Calculated properties

[PBE] TiSTe, P on the S site in a sheet, in-plane εxx = εyy = +3%, 1/12 substitution (remark: doubtful): vacuum work function = 5.1 eV
[LDA] Bi2Sb6SeS5Te6 (Pm, #6): mixing enthalpy with respect to R3m BiSb3Se3Te3 and R3m BiSb3S3Te3 = -1.465 meV/atom
[PBE] WN (P63mc), (10-10) surface, 7.5 Å film: calculated band-gap energy = 0.0 eV
[LDA] Pt2Mo-type VNi2 (Immm, #71), (001) slab, film 7.5 angstroms in thickness: vacuum work function = 4.9 eV
[r2SCAN] hcp ruthenium, neutral single vacancy, pure-element reservoirs, 36-atom supercell (remark: doubtful: it includes the strain energy of another functional's geometry): formation energy = 3.0 eV
[optB88-vdW] HfNbN2 (Pmmn, #59), (001) slab, film 15.8 angstroms in thickness (remark: doubtful: it includes the strain energy of another functional's geometry): E_surf = 2.5 J/m²
[MACE-MPA-0 (machine-learned potential)] B12Ge2C (Cm) (remark: doubtful: the cell and its end members may not have kept one structure): mixing enthalpy with respect to Cm B4C and Cm B4Ge = 33.40 meV/atom
[PBE] theta-Al2O3 (C2/m), Zr substituting for Al (4-fold site), 1 in 12: lattice parameter along the a axis = 11.93 Å, unit-cell parameter b = 2.948 Å, lattice constant c = 5.870 Å, average distance from the dopant site to its 4 nearest neighbors = 2.052 Å, volume change per atom = 3.283 %
[r2SCAN] cadmium oxide (P42/mnm, #136), Ga on the Cd site, 1/16 substitution: lattice parameter along the a axis = 6.060 Å, lattice constant c = 3.627 Å, average distance from the dopant site to its 4 nearest neighbors = 1.877 Å, volume change per atom = -1.934 %
[PBEsol] tetragonal LaC2 (I4/mmm), (110) surface, 13.8 Å film: DOS within ~0.2 eV of EF = 0.310 states/eV per atom
[PBEsol] gupeiite (triiron silicide), (110) slab, film 4.0 angstroms in thickness: vacuum work function = 4.7 eV
[PBEsol] ordered Hg0.25Zn0.75S (P3m1, #156), neutral S vacancy (site 6 of 8), 48 atoms per supercell: average outward displacement of the defect's nearest neighbors = -0.205 Å, maximum host-atom displacement = 0.624 Å
[PBE] Au2CuIn (P4/mmm, #123), neutral In on the Au site, referenced to the elemental phases, 32 atoms per supercell, biaxial ε∥ = +1% in (001): formation energy = 0.6 eV
[HSE03] ordered Cd0.25Zn0.75O (P3m1, #156), neutral Cd vacancy (site 2 of 2), 48 atoms per supercell (remark: doubtful): total spin moment per cell = 1.983 μB
[PBE+D3(BJ)] TaWSe4 (P-6m2, #187), neutral W vacancy, pure-element reservoirs, 24-atom supercell: formation energy = 4.5 eV
[vdW-DF-C09] RuNiGe4 (R-3m, #166): DOS within ~0.4 eV of EF = 0.458 states/eV per atom
[PBE] CrMnO4 (Cmmm, #65), neutral Cr vacancy, 24 atoms per supercell: DOS within ~0.4 eV of EF = 0.403 states/eV per atom, spin polarisation of the electronic states near the Fermi level = -25.00 %, total spin moment per cell = 8.36 μB, largest atomic spin magnetic moment = 2.368 μB
[HSE06@PBE] HfSnO4 (C2/m, #12), (100) slab, film 10.5 angstroms in thickness: calculated band-gap energy = 3.3 eV
[SevenNet-0 (machine-learned potential)] MgCdSSe (P3m1, #156): mean atomic volume = 26 Å³/atom
[SevenNet-l3i5 (machine-learned potential)] MgZn3Cl8 (P1): ΔHf = -1.3 eV/atom
[PBE] ordered Hf0.5Zr0.5 (P-6m2, #187), (11-20) slab, film 4.8 angstroms in thickness: E_surf = 1.7 J/m²
[LDA (VWN)] ordered SnTe0.5S0.5 (P4/mmm, #123) (remark: doubtful: it includes the strain energy of another functional's geometry): mixing enthalpy with respect to Fm-3m SnTe and Fm-3m SnS = 88.84 meV/atom
[r2SCAN] germanium arsenide, two-dimensional structure (remark: doubtful: it includes the strain energy of another functional's geometry): ΔHf = 0.0 eV/atom
[PBEsol] InGa3AlBP6 (P1, #1): ΔHf = -0.3 eV/atom